Simulation summary

antiparallel bilayer of H-WTe2 on SnS2 in AbC BaB stacking, stacking sequence read from the bottom up, capital letters denote anions, lattice-matched by strain
functional: rev-vdW-DF2
remark: not checked against measurements; rough, as the gap is nearly or fully closed
electrostatic potential step Δφ across the slab (vacuum above minus below): 406.8 mV
ω_shear (rigid layers): 12.8 cm-1
rigid-layer LBM frequency: 26.5 cm-1

Mo₇₂Si₁₈N₁₀ in amorphous form, liquid-quenched
functional: PBEsol
remark: a learned potential made the glass
shortest N–N distance: 2.64 Å
shortest d(N–Si): 2.74 Å
shortest d(N–Mo): 1.95 Å
shortest Si–Si distance: 2.38 Å
shortest d(Si–Mo): 2.34 Å
shortest Mo–Mo distance: 2.39 Å

gaseous SiH(NsBu2), name: (di-sec-butylamido)hydridosilicon
functional: binary-encounter-Bethe (BEB) theory on G0W0 levels//ωB97X-D3(BJ)
remark: not checked against measurements
electron energy at the ionization cross section maximum: 70 eV

corundum (Al₂O₃), Ru in an interstitial position, charge +1, spin 1/2, about Ci symmetry, nucleus: Ru with 6 O at 2.08 to 2.23 Å and 2 Al at 2.23 to 2.24 Å, part of the defect and with the most spin
functional: r2SCAN on HSE06 geometries
remark: not checked against measurements; the sign means little, as η is near 1
¹⁰¹Ru NQCC (eQV_zz/h): -122 MHz

Si₅₂N₅₆H₁₆ model of Si-rich a-SiN:H with 13% hydrogen content, reaction Si-H + NH3 → Si-NH2 + H2 of one molecule with one Si-H bond, at one 1.48 Å bond picked as typical, with the attacked Si bonded to H at 1.48, N at 1.75, N at 1.77 and Si at 2.41 Å, and the leaving H to 1 Si
functional: PBE0-D3(BJ) on r2SCAN+rVV10 geometries
remark: the glass is a bond-switching model
theoretical gamma-point energy gap of the simulation cell before exposure to the molecule: 4.09 eV
theoretical HOMO–LUMO gap of the reactant-complex cell at Γ: 3.98 eV
theoretical Γ-point band gap of the cell at the transition state: 4.01 eV
theoretical zone-center band gap of the reacted supercell: 4.11 eV

gas-phase adduct of PtF₆ with H₂O₂ preceding protonolysis to Pt(OOH)F₅ and HF, in the S = 1 spin state
functional: r2SCAN-D4//ωB97X-D3(BJ)
remark: not checked against measurements; strong spin-orbit coupling is left out
ΔH_298 with respect to the isolated reactants: -180.4 kJ mol⁻¹

Ir in Fm3̄m, kink in the A-type step on the (111) surface, stepped and kinked (9 7 13) surface, not reconstructed, inter-kink distance = 6.8 Å, terrace width = 9.1 Å, at the Ir site coordinated by 8 atoms within 3.25 Å
functional: PBEsol
atomic shift from the bulk-truncated position perpendicular to the vicinal plane (positive toward the vacuum): -0.11 Å
mean bond strain with respect to the bulk crystal: -1.4 %
mean energy of the filled d states (EF set to zero): -3.06 eV

HfO₂ on InGaZnO₄ (both amorphous), O atom (bonded to 1 Zn at 1.91 Å and 2 In at 2.04 to 2.14 Å; 5.2 Å from the defect's centre; 5.3 Å into the amorphous InGaZnO4 from the interface) at a Ga vacancy with added 2 H (charge +2; spin moment 1 μB; 2.3 Å into the amorphous InGaZnO4 from the interface) in a stack
functional: HSE06
remark: one small model of the interface; includes a wider rearrangement of the stack; atoms move off their sites
q_IAO(O) in the ground state: -1.00 e

amorphous-phase InGaZnO₄, Zn atom (neighbours O at 1.94, 2.00 and 2.00 Å; H at 1.61 Å; nearest metal Ga at 2.81 Å; 1.61 Å from the defect) at an O vacancy with one H 2.2 Å away (charge -1; as H on metal; the missing O was bonded to 1 In, 1 Ga and 1 Zn; the metals nearest to the vacant site are In at 1.6 Å, Ga at 1.7 Å, Zn at 2.5 Å, Zn at 2.7 Å and Ga at 3.7 Å)
functional: HSE06 on r2SCAN geometries
remark: such values missed their lab check; a learned potential made the glass; metals trap two of the electrons, and in HSE06 such forms are almost never as stable as charge +1
nuclear quadrupole coupling constant C_Q of ⁶⁷Zn: 17.9 MHz
quadrupolar asymmetry parameter ηQ: 0.72

initially clean Au(100) after adsorption of 5.9 I atoms per nm², removal of one surface atom as Au(g), surface unit cell of 1.34 nm²
functional: RPBE//r2SCAN+rVV10
remark: not checked against measurements; an upper bound
energy required for removal at the least strongly held site found, any ligands being taken from the surface: 2.56 eV

CdS in P6₃mc, wurtzite, (0001)[11̄00] shear, all other stress components relaxed
functional: r2SCAN
bond distance r_Cd–S (bond with the largest elongation, shear strain 17.5%): 2.573 Å
bond distance r_Cd–S (bond with the largest elongation, shear strain 21%): 2.587 Å
bond distance r_Cd–S (bond with the largest elongation, shear strain 24.5%): 2.606 Å
bond distance r_Cd–S (bond with the largest elongation, shear strain 28%): 2.632 Å
bond distance r_Cd–S (bond with the largest elongation, shear strain 31.5%): 2.672 Å
bond distance r_Cd–S (bond with the largest elongation, shear strain 35%): 2.749 Å

TiSi₂ in Cmcm, C49, axes ordered a < c < b, [100] uniaxial tension, transverse and shear stresses relaxed
functional: r2SCAN
transverse strain along [010] at 1% tensile strain: -0.2 %
transverse strain along [010] at 2.5% tensile strain: -0.6 %
transverse strain along [010] at 5% tensile strain: -1.0 %
transverse strain along [010] at 7.5% tensile strain: -1.4 %
transverse strain along [010] at 10% tensile strain: -2.0 %
transverse strain along [010] at 12.5% tensile strain: -2.5 %

the aqueous cleavage of the Si-Si bond of SiH-Si at a corner of a ten-atom cage cut from silicon and capped with H, as on a (111) face (a cluster model of silicon) by water (helped by NH3), 3 further explicit waters, etchant at 1 mol/L, direct path with no adduct
functional: r2SCAN-D4/SMD//B3LYP-D4
remark: this method missed its lab check; the change with temperature is unreliable
log10 of the per-bond transition state theory rate in s⁻¹ at 80 °C in 1 M etchant: 0.4

NH₂NH adsorbed on Mo(110) with a precoverage of 1.8 CH₂CHCHCH₂ nm⁻², 1.12 nm² surface supercell
functional: rev-vdW-DF2
remark: this method missed its lab check on clean surfaces; the layer has a lower arrangement that the search missed
ΔE_form (ref. NH₃(g) and H₂(g)): -0.04 eV
E_ads − E_ads(clean surface), positive if weaker: 0.34 eV

GaN(101̄0) (clean surface), surface N atom (bonded to 3 Ga, and to Al of the adsorbate; 0.1 Å above the adsorbate-free surface's top heavy atom; one of 2 alike) beside reacted AlEt3 (split into C2H5Al (on Ga and N) and 2 × C2H5 (on Ga)), adsorption density 1.01 nm⁻²
functional: PBEsol ΔSCF on r2SCAN+rVV10 geometries
remark: its lab check passed, but had no case like this; other products may be lower
binding energy Eb of the nitrogen 1s level with respect to the vacuum level of the surface without adsorbates (calibrated to one measured line): 401.84 eV
N 1s relative binding energy (substrate line set to zero): -0.24 eV

Si in Fd3̄m, N_i at the core of the vacancy-type Frank partial dislocation, Burgers vector 1/3⟨111⟩, line along ⟨110⟩, fault plane (111), core structure: 5/7 ring, with every atom fourfold, one defect per 15.4 Å of line
functional: HSE06 on r2SCAN geometries
remark: the same calculation in r2SCAN missed its lab check
Eb to the dislocation (Eb > 0 attractive), EF − E_VBM = 0.17 eV: 2.37 eV
Eb to the dislocation (Eb > 0 attractive), EF − E_VBM = 0.92 eV: 2.56 eV